First-principles data

compound & case & functional & remark & transition level below conduction band (+1/-1) [eV] \\
\hline
amorphous InGaZnO$_4$ (quenching rate = 270 K/ps) with one O atom replaced by Cl & at an O site originally bonded to Ga at 1.84 Å, Zn at 2.05 Å, In at 2.14 Å, Zn at 2.18 Å & HSE06 hybrid DFT & a learned potential made the glass; not checked against measurements; one site in one model; one of its charges may have a lower form; includes a lasting rearrangement of the glass & -0.68 \\